First-principles data

According to DFT (r2SCAN), Ti2CoPd [P4/mmm, no. 123] has an average volume per atom of 14 Å³ per atom.
At the DFT (PBEsol) level, Ga substituting for Ge in GeSi4C4Sn [I-4] (1 in 4) (remark: doubtful: the moment doesn't fit the electron count, so bands are partly filled on this k-mesh) shows a M_tot per cell of 0.821 μ_B and a maximum local spin moment of 0.083 μ_B.
According to hybrid DFT (HSE06), Ti3Co2Al3 [P-62m, no. 189] has a mean density of states in a window of roughly ±0.4 eV centred on E_F of 0.265 states/eV per atom.
According to MS-PBEl, a substitutional zinc impurity at the germanium site (ZnGe) in zirconium germanate (ZrGeO4) [I41/a, no. 88] (1 out of 4) has a M_tot per cell of 2 μ_B and a maximum local spin moment of 0.285 μ_B.
At the optB86b-vdW level, Cl substituting for Se in BaAg2SiSe2Te2 [C2] (1 in 8) (remark: doubtful: it includes the strain energy of another functional's geometry) shows a substitutional energy of 0.2 eV.
According to hybrid DFT (HSE06), the (1 1 0) MgSc5Ir4 surface [P4/mmm, no. 123] (4.4 Å thick) (remark: doubtful: it includes the strain energy of another functional's geometry) has a surface formation energy of 1.6 J m-2.
At the DFT (PBEsol) level, the (11-20) Cd2Zn2S3Se surface [R3m, no. 160] (10.0 Å thick) shows an ionisation energy of 5.9 eV.
According to hybrid DFT (HSE06), a substitutional tantalum impurity at the hafnium site (TaHf) in hafnium digermanide (HfGe2) [P3212, no. 153] (1 out of 9) has a mean density of states in a window of roughly ±0.4 eV centred on E_F of 0.276 states/eV per atom.
At the mBEEF level, the (1 0 0) In2GaAsSb2 surface [I-4m2, no. 119] (8.8 Å thick) (remark: doubtful: it includes the strain energy of another functional's geometry) shows a surface formation energy of 0.5 J m-2.
According to hybrid DFT (HSE06), the (0 1 0) ZrTi2GeO8 surface [Cmm2, no. 35] (9.9 Å thick) has a ⟨d_NN⟩ of 1.882 angstrom, a distance between the top and bottom atomic planes of the slab of 8.947 angstrom and a minimum distance between any two atoms of 1.787 angstrom.
At the hybrid DFT (HSE06) level, HgZnS2 [Cm, no. 8] shows a calculated band-gap energy of 1.5 eV.
At the hybrid DFT (HSE06) level, the (1 1 0) MnFe2PdNi2 surface [P4/mmm, no. 123] (3.7 Å thick) shows a mean density of states in a window of roughly ±0.2 eV centred on E_F of 0.282 states/eV per atom and a maximum local spin moment of 4.258 μ_B.
According to HISS, the (010) surface of CuP4 [P21/c] (7.3 Å film) has a calculated band-gap energy of 0.0 eV.
At the SOGGA level, a substitutional niobium impurity at the titanium site (NbTi) (next to 3 C) in Ti5Al2C2N [R-3m, no. 166] (1 out of 20) shows a mean density of states in a window of roughly ±0.4 eV centred on E_F of 0.385 states/eV per atom.
At the DFT (r2SCAN) level, Ti8C3N4 [C2/m] shows an a-axis length of 8.528 angstrom, a unit cell dimension b of 8.537 angstrom and a c of 6.026 angstrom.
According to BLYP, the (1 1 0) RhNiZn2 surface [Fm-3m, no. 225] (6.2 Å thick) has a WF of 4.0 eV.
At the r²SCAN+SOC level, La4IrRh3Au2 [Cm, no. 8] (remark: doubtful: it includes the strain energy of another functional's geometry) shows a formation enthalpy of -0.8 eV per atom.
At the hybrid DFT (HSE06) level, substitutional ruthenium (RuAg) in face-centered cubic elemental silver (1 out of 27) (remark: doubtful) shows a substitutional energy of 2.2 eV.
At the DFT (r2SCAN) level, the (0 1 0) NbMoAl6 surface [C2/m, no. 12] (9.7 Å thick) shows a WF of 4.5 eV.
According to hybrid DFT (HSE06), P substituting for S (next to 6 Hf) in HfZrCS [P-6m2] (1 in 8) has a substitutional energy of 0.7 eV.
At the DFT (r2SCAN) level, the (1 0 0) TiVAl2 surface [I4/mmm, no. 139] (11.6 Å thick) shows a ⟨d_NN⟩ of 2.701 angstrom, a distance between the top and bottom atomic planes of the slab of 9.727 angstrom and a minimum distance between any two atoms of 2.663 angstrom.
According to hybrid DFT (HSE06), Fe4Si3Ge [Im-3m, no. 229] (remark: doubtful: it includes the strain energy of another functional's geometry) has a ΔH_mix relative to FeSi (Pm-3m) and FeGe (Pm-3m) of 33.30 meV atom⁻¹.
According to hybrid DFT (HSE06), Sr2RuZnO6 [I4/m, no. 87] has a mean density of states in a window of roughly ±0.4 eV centred on E_F of 0.051 states/eV per atom, an electron spin polarization in an energy window around E_F of 80.20 % and a maximum local spin moment of 1.198 μ_B.
At the PET-OMAD-S (machine-learned potential) level, CdAl4SbAs3Se [Pm] shows a formation enthalpy of -0.4 eV per atom.